DFT results

A neutral Nb vacancy (7-fold site) in Nb5Si4 (P63/mcm) (36-atom cell) was studied in r²SCAN+SOC, where its average DOS within approximately ±0.4 eV of the Fermi level equals 0.477 states/eV per atom.

A neutral Sb vacancy (5-fold site) in Ba2Cu4SnSb3 (P-4m2) (30-atom cell) was studied in BEEF-vdW, where its average DOS within approximately ±0.4 eV of the Fermi level equals 0.380 states/eV per atom.